DFT results

Formula; System; Functional; Remark; Result
wurtzite AlN co-doped with Mg (8.33% of cation sites) and Zr (8.33% of cation sites); (0001) film, +1% epitaxial strain, one Al40Mg4Zr4N48 SQS supercell; GGA-PBEsol; the same calculation in r2SCAN+rVV10 missed its lab check; "ε_∞,⊥ 5.00; ion-clamped dielectric constant parallel to c 5.30"
reaction Ru(cyclo[C(C(CH3)2)CHCHC(CH3)CHCH])(chd)* → Ru(chd)* + cyclo[C(C(CH3)2)CHCHC(CH3)CHCH]* on Ru(10-11); chd: 1,3-cyclohexadiene; r²SCAN+rVV10//rev-vdW-DF2; "the same calculation in rev-vdW-DF2 missed its lab check; close to its periodic image, so may depend on the cell's size"; transition-state energy relative to the adsorbed reactant 0.83 eV
Cu (111), bare; "reaction Ta(NMe2)5 → C10H29N5Ta* + H* (by C-H scission; Ta(NMe2)5 = pentakis(dimethylamido)tantalum) at a full inhibitor layer of butanethiol (bound by BuSH → C4H9S* + ½ H2; 6.1 per nm²), 1.48 nm² supercell"; rev-vdW-DF2//r²SCAN+rVV10; "not checked against measurements; a surface atom is drawn up, over an unknown barrier; from a constrained structure, not a true saddle"; "ΔE‡ relative to the separated reactants 4.81 eV; transition-state energy relative to the adsorbed state 5.28 eV; change in transition-state energy on inhibition, inhibited minus uninhibited, most favourable site on each surface 5.14 eV"
the reaction CH3C(O)2CHC(CH3)O* → acac* + O* on Ir(111); acac: acetylacetonate; rev-vdW-DF2; -; "C-O bond length in the transition state (breaking bond) 1.75 Å; absolute value of the transition-state imaginary frequency, frozen slab 255 cm-1; net Bader charge on the adsorbate in the activated complex -1.28 e; zero-point energy contribution to the forward activation barrier -0.05 eV"
AlN (wurtzite), Gd content 8.33% of cation sites; (0001) film, +1% epitaxial strain, one Al44Gd4N48 SQS supercell; r²SCAN+rVV10; not checked against measurements; "a-axis length 3.200 Å; c 5.000 Å"
gaseous AlCl2(NMe2); -; PBE0-D3(BJ); -; "d(Al-Cl), centre to ligand 2.084 Å; d(Al-N), centre to ligand 1.751 Å; partial charge on the central Al from IAO population analysis 1.08 e; Bader charge of the central Al atom 2.40 e"
α-quartz SiO2; O-site P (P_O), q = -1, point group C1; RPBE at r²SCAN's lattice; -; ⟨d(P–Si)⟩ over 2 Si neighbors of the defect P 2.100 Å
zinc-blende BP; B-site Ga (Ga_B), electrically neutral, 1x10^20 defects/cc; HSE06 (partly with r²SCAN force constants) + T-matrix and Boltzmann transport; the same calculation in r2SCAN missed its lab check; "lattice thermal conductivity at 300 K with a boundary scattering length of 20 nm 27.5 W/mK; lattice thermal conductivity at 300 K with a boundary scattering length of 100 nm 60.8 W/mK; lattice thermal conductivity at 300 K with a boundary scattering length of 1000 nm 102 W/mK"